| Crystal | Space group | System | Theory | Result |
|---|---|---|---|---|
| rhombohedral BiInSe2Te | R3m | - | PET-OMAD-S+D3(BJ) (machine-learned potential) | elastic stiffness coefficient c44 27.13 GPa; isotropic Poisson ratio (VRH) 0.279 |
| trigonal InBNP | P3m1 | 5 GPa | PET-OMAD-S+D3(BJ) (machine-learned potential) | elastic stiffness coefficient c44 31.94 GPa |